DFT results

reactant complex of the gas-phase abstraction Ir(EtCp)(cod) + OH → Ir(cyclo[C(CH2CH2)CHCHCHCH])(cod) + H2O, doublet; cod: 1,5-cyclooctadiene by r²SCAN-D4//ωB97X-D3(BJ) (remark: not checked against measurements) → 298 K enthalpy referenced to the isolated reactants -80.3 kJ mol⁻¹
fluorinated monoclinic HfO2(-111), with 18.3 F per nm², reaction HfBr* + 3 F* → Hf vacancy + HfF3Br(g) at a top Hf atom (originally bonded to already come out onto the surface, 6.3 Å from its site, and has 6 F), in a rebuilt form of the surface, 1.31 nm² cell by r²SCAN+rVV10 (remark: not checked against measurements; the surface has many rebuilt forms, and lower ones may exist; the surface is metastable, as it has a lower form) → energy change on desorption of the etch product 3.02 eV
the reactant complex of the gas-phase reaction C6H5NH2 + Si(OCH3)(OSiH3)3 → Si(OH)(OSiH3)3 + C6H5NHCH3, singlet; second reactant: a molecular model of a methoxy group; surface modeled: silica by ωB97M-V//ωB97X-D3(BJ) (remark: not checked against measurements) → 298 K enthalpy referenced to the isolated reactants -31.4 kJ mol⁻¹
gas-phase dissociation InH2(hmds)⁻ → InH2⁻ + hmds, hmds: bis(trimethylsilyl)amido by ωB97M-V//ωB97X-D3(BJ) (remark: not checked against measurements) → E_diss at 0 K 3.03 eV
the reaction MoCl4* + Zn* → MoCl3* + ZnCl* on Mo(110) by optB88-vdW//rev-vdW-DF2 (remark: this method puts whole depositions too far uphill) → surface reaction energy ΔE, each adsorbate in its own cell 0.82 eV
water-induced rupture of the Ge–Ge bond in the model germanium cluster GeH2(GeH3)-GeH3 with the aid of NH3 in aqueous medium, 3 further explicit waters, etchant at 1 mol/L, direct path with no adduct by LC-ωPBE-D3(BJ)/SMD//B3LYP-D4 (remark: this method missed its lab check) → ΔG of the reactant complex vs. separated reactants (25 °C) 26.1 kJ mol⁻¹, ΔG of the intermediate vs. separated reactants (bond broken, new group bound to the center, 25 °C) 129.0 kJ mol⁻¹, Gibbs free energy of the second transition state (H transfer) relative to the separated reactants at 25 °C 145.5 kJ mol⁻¹, G_rel of the product complex (25 °C, reference: infinitely separated reactants) 40.2 kJ mol⁻¹
Si(100)-(2×1) surface with one OH and one H per dimer and all OH groups aligned on one side of the row, bis(ethylcyclopentadienyl)ruthenium adsorbed on a full inhibitor layer of (dimethylamino)trimethylsilane (bound by SiMe3(NMe2) + H* → SiC3H9* + C2H7N; 3.4 per nm²), less one molecule per cell,, 1.18 nm² cell by HSE06-D3(BJ)//r²SCAN+rVV10 (remark: not checked against measurements) → molecular ΔE_ads (negative for binding) -1.00 eV
surface reaction NH3* + Cl* → NH2* + HCl* on the Si-terminated CoSi2(111) surface by harmonic transition-state theory on optB88-vdW//rev-vdW-DF2 (remark: the same calculation in rev-vdW-DF2 missed its lab check on barriers; a lower minimum lies just before the saddle) → log10 of the forward reaction rate per site in s⁻¹ at unit coverages and 200 °C 3.9, log10 of the forward reaction rate per site in s⁻¹ at unit coverages and 300 °C 5.5, log10 of the forward reaction rate per site in s⁻¹ at unit coverages and 400 °C 6.7
amorphous In-Ga-Zn oxide (In:Ga:Zn = 4:2:3), Zn atom (bonded to 4 O; 2.97 Å from the defect) at an O vacancy (charge +2; the missing O was bonded to 1 In, 1 Ga and 1 Zn; nearest metals Zn at 2.1 Å, Ga at 2.4 Å, In at 2.5 Å, In at 3.0 Å and Zn at 3.0 Å) by r2SCAN (remark: such values missed their lab check; a learned potential made the glass) → ⁶⁷Zn NMR quadrupolar coupling parameter C_Q 27.1 MHz, ηQ 0.66
single gas-phase pair of neutral Cd and La atoms, lowest electronic state found, relative to the separate atoms by scalar-relativistic r²SCAN (remark: not checked against measurements; r2SCAN's free La atom has a configuration that isn't the lowest in CCSD(T)) → E_int at R = 1.8 Å 13.09 eV, E_int at R = 2 Å 6.406 eV, E_int at R = 2.2 Å 2.936 eV, E_int at R = 2.4 Å 1.114 eV, E_int at R = 2.6 Å 0.177 eV, E_int at R = 2.8 Å -0.271 eV
wurtzite ZnO [P63mc], Sn on Zn's site, in its lowest form at each charge by HSE06 (remark: unreliable, as a carrier is only weakly bound; not checked against measurements) → (+2/+1) charge transition level above the VBM at -1.5% hydrostatic volume change 1.991 eV, (+2/+1) charge transition level above the VBM at -2% biaxial strain in the (001) plane 1.925 eV, ε(+2/+1) − E_VBM under [100] uniaxial stress at -1% strain 1.955 eV, ε(+2/+1) − E_VBM under [100] uniaxial stress at +1% strain 1.969 eV
gas-phase dissociative ionization e⁻ + GeCl3(dmp) → GeCl3 + dmp⁺ (rearranged) + 2 e⁻, dmp: 3-dimethylaminopropyl by r²SCAN-D4//ωB97X-D3(BJ) (remark: not checked against measurements) → thermochemical threshold at 0 K 8.20 eV